Calculated properties

Co₅Al₄Sn (No. 123) by PET-OMat-S (machine-learned potential) -> GH 77.69 GPa, VRH Young's modulus 201.0 GPa, elastic stiffness constant C11 244.1 GPa, elastic stiffness constant C12 112.9 GPa, elastic stiffness constant C13 125.8 GPa, elastic stiffness constant C33 244.3 GPa
TiTaCo4Ir2 (Pmm2) by DFT-PBEsol -> GH 147.6 GPa, VRH Young's modulus 375.3 GPa, Poisson's ratio (Hill) 0.272, longitudinal wave velocity of the polycrystalline aggregate 5.762 km s⁻¹, shear sound speed (polycrystalline) 3.226 km s⁻¹, Debye temperature from elastic constants 461.5 K
PbGe₂SeTe₂ (No. 8) by PET-OMat-S (machine-learned potential) -> GH 14.95 GPa, VRH Young's modulus 38.56 GPa, Poisson's ratio (Hill) 0.290, longitudinal wave velocity of the polycrystalline aggregate 2.809 km s⁻¹, shear sound speed (polycrystalline) 1.529 km s⁻¹, Debye temperature from elastic constants 163.9 K
Co2Pd3Ni3 (Pm) by PET-OMat-S (machine-learned potential) -> GH 74.54 GPa, VRH Young's modulus 195.2 GPa, Poisson's ratio (Hill) 0.309, longitudinal wave velocity of the polycrystalline aggregate 5.170 km s⁻¹, shear sound speed (polycrystalline) 2.718 km s⁻¹, Debye temperature from elastic constants 388.7 K
AgInSn (No. 216) by PET-OMat-S (machine-learned potential) -> GH 10.03 GPa, VRH Young's modulus 28.14 GPa, elastic stiffness constant C11 56.38 GPa, elastic stiffness constant C12 44.14 GPa, elastic stiffness constant C44 13.96 GPa, Poisson's ratio (Hill) 0.403
Cu₃PS₄ (copper(I) tetrathiophosphate) (No. 215) by vdW-DF-cx -> GH 28.34 GPa, VRH Young's modulus 76.45 GPa, elastic stiffness constant C11 107.1 GPa, elastic stiffness constant C12 72.91 GPa, elastic stiffness constant C44 39.77 GPa, Poisson's ratio (Hill) 0.349
Pd₅Ag₂Sb (No. 139) by PET-MAD-S 1.6 (machine-learned potential) -> GH 46.59 GPa, VRH Young's modulus 124.8 GPa, elastic stiffness constant C11 182.9 GPa, elastic stiffness constant C12 88.44 GPa, elastic stiffness constant C13 115.7 GPa, elastic stiffness constant C33 163.6 GPa
Mg₃TaSe₄ (No. 65) by MACE-MPA-0 (machine-learned potential) -> GH 30.28 GPa, VRH Young's modulus 79.56 GPa, Poisson's ratio (Hill) 0.314, longitudinal wave velocity of the polycrystalline aggregate 4.356 km s⁻¹, shear sound speed (polycrystalline) 2.269 km s⁻¹, Debye temperature from elastic constants 278.0 K
CoPt₃Ti₃Al (No. 21) by MACE-MPA-0 (machine-learned potential) -> GH 47.76 GPa, VRH Young's modulus 130.9 GPa, Poisson's ratio (Hill) 0.371, longitudinal wave velocity of the polycrystalline aggregate 4.532 km s⁻¹, shear sound speed (polycrystalline) 2.055 km s⁻¹, Debye temperature from elastic constants 280.0 K
Kr (krypton) (No. 225) by PET-OMat-S+D3(BJ) (machine-learned potential) -> GH 1.00 GPa, VRH Young's modulus 2.77 GPa, elastic stiffness constant C11 4.80 GPa, elastic stiffness constant C12 3.60 GPa, elastic stiffness constant C44 1.41 GPa, Poisson's ratio (Hill) 0.385
ordered In₀.₅Ga₀.₅Al₂NAs₂ (No. 12) by PET-OMat-S (machine-learned potential) -> GH 41.71 GPa, VRH Young's modulus 108.8 GPa, Poisson's ratio (Hill) 0.304, longitudinal wave velocity of the polycrystalline aggregate 5.215 km s⁻¹, shear sound speed (polycrystalline) 2.768 km s⁻¹, Debye temperature from elastic constants 367.3 K
TaPd₅Si (No. 123) by PET-OMat-S (machine-learned potential) -> GH 60.24 GPa, VRH Young's modulus 162.3 GPa, elastic stiffness constant C11 229.9 GPa, elastic stiffness constant C12 152.5 GPa, elastic stiffness constant C13 143.5 GPa, elastic stiffness constant C33 259.2 GPa
COS (R3m) by rVV10 -> GH 4.39 GPa, VRH Young's modulus 11.29 GPa, elastic stiffness constant C11 12.96 GPa, elastic stiffness constant C12 6.34 GPa, elastic stiffness constant C13 1.80 GPa
imiterite Ag₂HgS₂ by DFT (r2SCAN) -> GH 13.51 GPa, VRH Young's modulus 37.68 GPa, Poisson's ratio (Hill) 0.395, longitudinal wave velocity of the polycrystalline aggregate 3.179 km s⁻¹, shear sound speed (polycrystalline) 1.326 km s⁻¹
Fe₄Ni₅ (No. 139) by DFT-PBEsol (remark: doubtful: the cell is unstable against strain in DFT) -> GH 75.31 GPa, VRH Young's modulus 201.9 GPa, elastic stiffness constant C11 320.1 GPa, elastic stiffness constant C12 127.2 GPa, elastic stiffness constant C13 185.8 GPa, elastic stiffness constant C33 260.7 GPa
RuRhFe₂P₄ (No. 6) by MACE-MPA-0 (machine-learned potential) -> GH 96.08 GPa, VRH Young's modulus 246.5 GPa, Poisson's ratio (Hill) 0.283, longitudinal wave velocity of the polycrystalline aggregate 6.597 km s⁻¹, shear sound speed (polycrystalline) 3.630 km s⁻¹, Debye temperature from elastic constants 518.9 K
Cs₂LiRhF₆ (No. 164) by DFT-PBEsol -> GH 9.78 GPa, VRH Young's modulus 26.14 GPa, elastic stiffness constant C11 45.80 GPa, elastic stiffness constant C12 20.03 GPa, elastic stiffness constant C13 10.76 GPa
C₂N₂Se₃ (No. 62) by SevenNet-l3i5+D3(BJ) (machine-learned potential) -> GH 5.83 GPa, VRH Young's modulus 15.14 GPa, Poisson's ratio (Hill) 0.299
Sr₃TiGeO₇ (No. 107) by rigid-ion Morse (force field) -> GH 69.83 GPa, VRH Young's modulus 180.1 GPa, elastic stiffness constant C11 217.4 GPa, elastic stiffness constant C12 100.8 GPa, elastic stiffness constant C13 105.3 GPa, elastic stiffness constant C33 225.1 GPa
SnSe₂ (stannic selenide) (No. 166) by r2SCAN+D3(BJ) -> GH 18.44 GPa, VRH Young's modulus 46.14 GPa, elastic stiffness constant C11 111.1 GPa, elastic stiffness constant C12 27.27 GPa, elastic stiffness constant C13 10.85 GPa, elastic stiffness constant C33 26.62 GPa
Ta4Zr (I4/m) by PET-OMat-S (machine-learned potential) -> GH 32.10 GPa, VRH Young's modulus 89.93 GPa, elastic stiffness constant C11 192.8 GPa, elastic stiffness constant C12 129.2 GPa, elastic stiffness constant C13 129.8 GPa, elastic stiffness constant C33 193.9 GPa
LiScHfCoCu₂Al₃ (No. 6) by PET-OMat-S (machine-learned potential) -> GH 44.75 GPa, VRH Young's modulus 116.1 GPa, Poisson's ratio (Hill) 0.297, longitudinal wave velocity of the polycrystalline aggregate 5.113 km s⁻¹, shear sound speed (polycrystalline) 2.749 km s⁻¹, Debye temperature from elastic constants 366.5 K
Li2HgSiS2Se2 (Aem2) by PET-OMat-S (machine-learned potential) -> GH 15.40 GPa, VRH Young's modulus 40.08 GPa, maximum zone-centre vibrational frequency of the computational cell 517.0 cm-1, total-energy difference E − E(ordered Fmm2) 3.743 meV atom⁻¹, Poisson's ratio (Hill) 0.301, longitudinal wave velocity of the polycrystalline aggregate 3.609 km s⁻¹
TlNa₄Cl₅ (No. 71) by DFT-PBEsol -> GH 12.14 GPa, VRH Young's modulus 31.22 GPa, Poisson's ratio (Hill) 0.286, longitudinal wave velocity of the polycrystalline aggregate 3.539 km s⁻¹, shear sound speed (polycrystalline) 1.938 km s⁻¹